Computed values

| Compound | Symmetry | System | Functional | Work function [eV] | experiment |
|---|---|---|---|---|---|
| rock-salt HfN | Fm-3m | (100) surface | GGA-PBE | 2.28 | HfN (Fm-3m): work function = 3.7 eV |
| fluorite-type PtSn2(111) | - | - | r²SCAN+rVV10 | 4.32 | - |